crystal	symmetry	case	theory	remark	result
non-crystalline In–Ga–Zn oxide with [In]:[Ga]:[Zn] = 2:3:1	-	Ga atom (bonded to 4 O and 1 H; to 5 O without the defect; 1.87 Å from the defect) at an O vacancy holding one H (charge +1; as H on metal; the missing O was bonded to 1 In, 2 Ga and 1 Zn; nearest metals Ga at 2.0 Å, Ga at 2.2 Å, Zn at 2.2 Å, In at 2.6 Å and Ga at 2.9 Å)	LAK on r2SCAN geometries	such values missed their lab check; a learned potential made the glass; includes a lasting rearrangement of the glass	⁷¹Ga NMR quadrupolar coupling parameter C_Q -12.2 MHz
reaction cyclo[CH2CH2CHCHCH]* → CpH* + H* on Sc/Si-terminated ScSi(010) (axes c < a < b)	-	-	harmonic transition-state theory on rev-vdW-DF2	this method missed its lab check on barriers; the barrier may be too low, as DFT didn't follow the whole path	log₁₀ of the forward rate constant kf (s⁻¹) at 200 °C 5.8; log₁₀ of the forward rate constant kf (s⁻¹) at 300 °C 6.9; log₁₀ of the forward rate constant kf (s⁻¹) at 400 °C 7.8; log10 of the reverse rate constant in s⁻¹ at 300 °C, per site at unit coverages 6.4
clean (111) surface of copper	-	Ge atom (in Br2Ge; bonded to 2 Br, and to 3 Cu of the surface) of reacted GeBr4 (split into Br2Ge (on Cu) and 2 × Br (on Cu)), 1.14 nm⁻² coverage	r2SCAN+rVV10	other products may be lower	distance from Ge to its nearest bonded Br neighbour 2.68 angstrom; maximum Ge–Br bond length 2.75 angstrom; d_min(Ge_ads–Cu_surf) 2.37 angstrom; maximum Ge–Cu bond distance to the substrate 2.78 angstrom; height relative to the topmost heavy atom of the surface before adsorption 2.1 angstrom
Ta3Sb	Pm-3n	r2SCAN structure	DFT-PBEsol	-	areal ballistic conductance for transport normal to the (001) plane 0.238 ×10¹⁵ S/m²; areal ballistic conductance for transport normal to the (110) plane 0.246 ×10¹⁵ S/m²; areal ballistic conductance for transport normal to the (111) plane 0.255 ×10¹⁵ S/m²